Task: estimate the r2SCAN+rVV10 with HSE06's edges result for Cu3Au-type InPt3 (partner: SrTiO3(001), face: (1 1 0)).
Answer: ΦBn at the SrTiO3(001) interface (r2SCAN+rVV10, HSE06 band edges) 0.99 eV and ΦBp at the SrTiO3(001) interface (r2SCAN+rVV10, HSE06 band edges) 2.36 eV